First-principles data

With r2SCAN-L, we obtain for BaNi4O8 [R-3m] an electronic density of states near the Fermi level (within about 0.4 eV) of 0.524 states/eV per atom, a degree of spin polarisation around EF of 48.33 % and a maximum spin magnetic moment on a single atom of 1.304 μ_B.
With TM, we obtain for IrAl5 [I4/mcm] an electronic density of states near the Fermi level (within about 0.4 eV) of 0.318 states/eV per atom.
With optB86b-vdW, we obtain for Zr6In3CAs2 [Cm] an electronic density of states near the Fermi level (within about 0.4 eV) of 0.519 states/eV per atom.
Calculations on TiRu6P4 [P-6m2] with rev-vdW-DF2 yield an electronic density of states near the Fermi level (within about 0.4 eV) of 0.451 states/eV per atom.
Calculations on MgAgSeSO6 [Cm] with rMS-RPBEl yield an electronic density of states near the Fermi level (within about 0.4 eV) of 0.236 states/eV per atom.
With HSE06, we obtain for HfZrZnGa [F222] an electronic density of states near the Fermi level (within about 0.4 eV) of 0.537 states/eV per atom.
Calculations on Li3Lu3ZnAg2 [P-6] with WC yield an electronic density of states near the Fermi level (within about 0.4 eV) of 0.819 states/eV per atom.
With r²SCAN, we obtain for Pt2AgGa [P4/mmm] an electronic density of states near the Fermi level (within about 0.4 eV) of 0.238 states/eV per atom.